First-principles data

Task: estimate the HSE06 hybrid DFT result for arsenic at the oxygen position (AsO) in hafnium zirconium oxide (HfZrO₄) [P1̄, #2] (ordered alloy, Wyckoff position 2i with 1 Hf, 2 Zr and 1 O neighbors at an average distance of 2.20 Å).
Answer: minimum As–O interatomic distance in charge state +5 1.76 Å, displacement of As from the lattice site in charge state +5 1.93 Å, minimum As–O interatomic distance in charge state +3 1.81 Å, displacement of As from the lattice site in charge state +3 1.35 Å, minimum As–O interatomic distance in charge state +1 1.98 Å and displacement of As from the lattice site in charge state +1 1.38 Å

Q: What does harmonic transition-state theory on r2SCAN+rVV10//rev-vdW-DF2 give for the reaction SiH2CH3* → CH3* + SiH2* on Co/Si-terminated CoSi(100) (remark: the same calculation in rev-vdW-DF2 missed its lab check on barriers; the slab's lower magnetic state isn't used)?
A: The log10(kf/s⁻¹) at 200 °C is 3.9, the log10(kf/s⁻¹) at 300 °C is 5.3, the log10(kf/s⁻¹) at 400 °C is 6.3 and the log10 kb (s⁻¹ per site, unit coverages) at 300 °C is 6.8.

Q: What does r2SCAN meta-GGA give for titanium in place of an copper atom in amorphous Cu₅₀Ta₅₀ (arithmetic mean over sites) (remark: not checked against measurements; a learned potential made the glass; some hops differ from the host atom's; only 2 sites gave a value; sites were chosen for an easy hop of the host's atom)?
A: The binding energy with an adjacent copper vacancy, positive when binding is favorable is 0.45 eV.

Task: estimate the r2SCAN+rVV10 result for Ta(NMe2)5 adsorbed on bare Ge(100), with buckled dimers (p(2×2)) (undissociated, 0.78 molecules/nm²) (remark: this method missed its lab check; partly dissociated, with a bond stretched by over 18%; at best metastable, as a reacted form is lower in r2SCAN+rVV10).
Answer: adsorption energy (negative if bound) -1.50 eV

Q: What does r2SCAN+rVV10 give for C2H6 adsorbed on 4H-SiC(0001), with one OH on each top Si atom (coverage 1.02 per nm², intact) (remark: an idealized termination)?
A: The shortest non-bonded adsorbate C to surface H distance is 2.71 Å, the maximum change in C–H bond length upon adsorption is 0.002 Å and the largest-magnitude change in C-C bond length on adsorption (signed) is 0.001 Å.

Q: What does B2GP-PLYP-D3(BJ)//ωB97X-D3(BJ) give for the Rh(O₂CH)⁻ + O₂CH channel of dissociative attachment to Rh(O₂CH)₂ in the gas phase (remark: not checked against measurements; a ground state's spin is unsure)?
A: The thermochemical threshold Eth(0 K) is 2.95 eV.

Task: estimate the detailed balance with unit sticking on optB88-vdW//rev-vdW-DF2 result for CH₃C(CH₂)NH₂ adsorbate on the aluminum-terminated (001) face of θ-CuAl₂ (remark: the same calculation in rev-vdW-DF2 missed its lab check on binding energies).
Answer: log10 k_des (s⁻¹) at 200 °C -0.7, log10 k_des (s⁻¹) at 300 °C 2.7 and log10 k_des (s⁻¹) at 400 °C 5.1

Task: estimate the PBE0-D3(BJ)/SMD//B3LYP-D4 with no outer waters and a literature proton hydration energy result for the aqueous half-reaction [MoO2F4]²⁻ + e⁻ ⇌ [MoO2F4]³⁻ (remark: the same calculation in ωB97M-V/SMD missed its lab check; the method's mean absolute error on like measurements is 0.38 V).
Answer: standard-state reduction potential referenced to SHE -1.28 V

Q: What does r2SCAN+rVV10 give for the reaction [C6H5N]H* + HfCl4 → [C6H5N]HfCl3* + HCl at a full inhibitor layer of aniline (bound by aniline → C6H6N* + H*; 1.4 per nm²), less one molecule per cell, on amorphous SiO₂ dried to 1.4 free OH per nm², with strained Si atoms exposed (A = 1.45 nm² per cell) (remark: an unconfirmed saddle; one patch of a glass that a learned potential made; the slab has a lower form)?
A: The Bader net atomic charge of the reacting N at the saddle point is -1.70 e, the Bader net atomic charge of the reacting H at the saddle point is 0.46 e, the Bader net atomic charge of the reacting Hf at the saddle point is 2.47 e and the Bader net atomic charge of the reacting Cl at the saddle point is -0.72 e.

Task: estimate the scalar-relativistic LDA result for an isolated pair of neutral W and Re atoms (lowest electronic state found, relative to the separate atoms) (remark: not checked against measurements; lacks spin-orbit coupling, which matters here).
Answer: V(r = 1.8 Å) -5.216 eV and V(r = 2 Å) -6.788 eV

Task: estimate the r2SCAN+rVV10 result for one nickel atom on an unsupported hexagonal BN monolayer with a 21.8° tilt boundary of five- and seven-membered rings, with B-B bonds (adsorbed state for incidence from below).
Answer: net atomic charge of Ni from Bader analysis 0.35 e, Hirshfeld moment on Ni 0.00 Bohr magnetons, net spin moment 0 Bohr magnetons, shortest Ni-B distance 2.09 Å and shortest Ni-N distance 2.10 Å

Task: estimate the r2SCAN+rVV10 result for a zero-bias junction of w-Al₀.₆₇Sc₀.₃₃N(0001) with N-terminated ZrN(111) on both sides (8-cation-plane alloy slab with ordered zigzag chains of the minor cation, ZrN in the NaCl structure epitaxially strained to the slab, atomically abrupt contacts, no domain walls) (remark: not checked against measurements; an electrode reconstructed).
Answer: out-of-plane zero-field polarization of the structure at the film center, relative to the layered hexagonal phase 101.6 μC/cm², displacement field D in the middle of the film 99.3 μC/cm² and out-of-plane strain εzz in the middle of the film (vs. bulk at the same in-plane lattice constants) -0.5 %

Q: What does RPBE give for Cl on the Al site in Al3Ru2 [I4/mmm, tetragonal] (Al 2a site) (remark: not checked against measurements)?
A: The E_f − E_f,min for Cl sites, Ru-rich limit bounded by zero native defect formation energy is 1.63 eV, the E_f − E_f,min for Cl sites, Al-rich limit bounded by zero native defect formation energy is 2.14 eV and the formation energy relative to the most stable Cl site, at the midpoint of the chemical potential range is 1.63 eV.

Task: estimate the r2SCAN meta-GGA result for O₂ as a molecular interstitial in an amorphous oxide with cation composition In:Zn = 2:1 (charge 0, as a triplet O2 molecule, with O bonded to Zn at 2.18 Å, In at 2.62 Å, and O bonded to In at 2.59 Å) (remark: a learned potential made the glass).
Answer: distance between the two bonded oxygen atoms 1.222 Å, wavenumber of the highest harmonic normal mode of the defect in a frozen host 1430 cm^-1 and mean atoms-in-molecules (AIM) charge of that oxygen -0.11 e

Task: estimate the r2SCAN+rVV10//rev-vdW-DF2 result for the reaction SiCl2CH3* → CH3* + SiCl2* on Si-terminated C54-TiSi2(111) (remark: not checked against measurements).
Answer: reaction energy with each species adsorbed separately 0.30 eV

Task: estimate the optB86b-vdW result for an antiparallel bilayer of SnS2 sliding from AbC AcB to AbC BaC stacking (at +4% biaxial strain, sites lettered from the bottom, anions in capitals) (remark: not checked against measurements; sensitive to the choice of valence shells).
Answer: line energy of a shear domain wall in the Frenkel-Kontorova model 0.754 eV/nm, EDW (tensile wall, FK model) 1.194 eV/nm and tensile domain-wall width w from the Frenkel-Kontorova (FK) model 4.39 nm